Simulation summary

At the r²SCAN+rVV10 with HSE06 band edges level, F-43m ZnTe(110) on I-42d AgAlSe2(101) shows a VBO (film − the substrate) of 0.454 eV and a CBO (film − the substrate) of 0.176 eV.
According to r²SCAN+rVV10 with HSE06 band edges, the P6₃/mcm Hf₅Al₃N (10-10)/R-3 CaSnF₆ (01-12) contact (remark: this method failed a lab check: a barrier's change between two metals on one substrate) has a Schottky barrier Φ_n of 1.94 eV and a Schottky barrier Φ_p of 6.03 eV.
According to r²SCAN+rVV10 with HSE06 band edges, P2/c GdTaO₄ (010) on a Fd-3m Si (110) substrate, coincidence cell 2 (remark: 4f levels left out) has a VBO (film − the substrate) of -4.35 eV and a CBO (film − the substrate) of 0.134 eV.
At the HSE06 with r²SCAN's spin-orbit shift level, a PbI₂/WS₂ van der Waals heterostructure shows a calculated band gap of the bottom layer of 2.04 eV and a calculated band gap of the top layer of 2.54 eV.
At the r²SCAN+rVV10 level, P-4m2 AlInAs2(100) [zincblende (110)] on P3221 SiO2(01-11) shows a shortest nearest-neighbor distance across the interface of 1.74 Å.
At the r²SCAN+rVV10 level, the Pnnm OsAs₂ (010)/R-3c Al₂O₃ (11-23) interface shows a separation work of 0.788 J/m2, a shortest nearest-neighbor distance across the interface of 1.88 Å and an interfacial dipole of 0.167 eV.
At the r²SCAN+rVV10 level, P63/mmc Mg(10-11) on F-43m CdS(110), fit 3 shows a shortest nearest-neighbor distance across the interface of 2.48 Å and an interfacial dipole of -0.635 eV.
According to r²SCAN+rVV10 with HSE06 band edges, Fddd Sc₂S₃ (111) on a R-3m LaCuO₂ (11-20) substrate has a VBO (film − the substrate) of -0.0863 eV and a CBO (film − the substrate) of -1.97 eV.
At the r²SCAN+rVV10 level, the Fm-3m Pt (110)/Pm-3n V₃Ge (110) interface shows a separation work of 7.18 J/m2, a shortest nearest-neighbor distance across the interface of 2.39 Å and a junction contact potential of 1.66 eV.
According to r²SCAN+rVV10 with HSE06 band edges, the P6₃/mmc Mo₂GaC (0001)/Cm B₄C (010) contact (remark: this method failed a lab check: a barrier's change between two metals on one substrate) has a Schottky barrier Φ_n of 2.19 eV and a Schottky barrier Φ_p of 1.59 eV.
At the r²SCAN+rVV10 with HSE06 band edges level, the C2/m Ni₃Sn₄ (001)/F-43m BAs (110) contact (remark: this method failed a lab check: a barrier's change between two metals on one substrate) shows a Schottky barrier Φ_n of 1.36 eV and a Schottky barrier Φ_p of 0.394 eV.
At the r²SCAN+rVV10 with HSE06 band edges level, I4/mcm Ba3SiO5(110) on P3221 SiO2(10-10) shows a VBO (film − the substrate) of 1.86 eV and a CBO (film − the substrate) of -1.06 eV.
At the r²SCAN level, the Cd–a-SiO₂ interface (remark: a learned potential made the glass) shows a metal gate effective work function of 3.81 eV, a work function Φ of the detached electrode of 3.89 eV and a work of adhesion W_ad for rigid separation of 0.148 J/m2.
According to r²SCAN+rVV10 with HSE06 band edges, Fm-3m Ag(110) on Fm-3m K2SiF6(110), fit 3 (remark: this method failed a lab check: a barrier's change between two metals on one substrate) has a Schottky barrier Φ_n of 3.59 eV and a Schottky barrier Φ_p of 6.61 eV.
According to r²SCAN+rVV10 with HSE06 band edges, I41md NbP(001) on P4mm BaTiO3(110) (remark: this method failed a lab check: a barrier's change between two metals on one substrate) has a Schottky barrier Φ_n of 0.0376 eV and a Schottky barrier Φ_p of 3.25 eV.
At the r²SCAN+rVV10 with HSE06 band edges level, C2/c Nb2O5(111) on C2/c SrGeO3(10-1) shows a VBO (film − the substrate) of 0.555 eV and a CBO (film − the substrate) of -0.607 eV.